First-principles data

Within DFT-r2SCAN, C diffusion along the coincidence interface of Cu(111) with N-terminated wurtzite AlN(000-1) (periodic interface cell with 13:9 surface cells, 13.9° between the lattices, AlN strain -2.2% × -2.2%) (remark: this method missed its lab check; an idealized interface; the cell's two interfaces act on each other across the thin layer) is found to have a segregation energy referenced to the solute's lowest-energy site in bulk Cu (negative values favor segregation) of -0.58 eV.

Within RPBE, Ni in the core of the Σ13 (510)[001] STGB in FCC Cu (1.02 solutes per nm² of boundary) (remark: the same calculation in r2SCAN missed its lab check; the solute's site lies off the boundary plane) is found to have an energy change on moving the solute from its most stable bulk Cu site to the most stable segregation site (negative if bound) of 0.00 eV.

F diffusion along the coincidence interface of Cu(111) with bcc Ta(110) (14:10 surface unit cells, twist angle 10.2°, in-plane strain in Ta of 3.1% and -2.7%) was studied in DFT-PBEsol (remark: the same calculation in r2SCAN missed its lab check; an idealized interface), where its segregation energy referenced to the solute's lowest-energy site in bulk Cu (negative values favor segregation) equals -1.68 eV.

Within DFT-PBEsol, Si diffusion along the coincidence interface between Cu (111) and the (0001) face of β-Si₃N₄ (periodic interface cell with 9:1 surface cells, 0° between the lattices, Si₃N₄ strain -0.3% × -0.3%) (remark: the same calculation in r2SCAN missed its lab check; an idealized interface) is found to have a segregation energy referenced to the solute's lowest-energy site in bulk Cu (negative values favor segregation) of -0.26 eV.

Within DFT-PBEsol, Cl diffusion along the coincidence interface of Cu(111) with Ta-terminated trigonal Ta2N(0001) (periodic interface cell with 13:9 surface cells, 13.9° between the lattices, Ta₂N strain -1.2% × -1.2%) (remark: the same calculation in r2SCAN missed its lab check; an idealized interface) is found to have a segregation energy referenced to the solute's lowest-energy site in bulk Cu (negative values favor segregation) of -0.86 eV.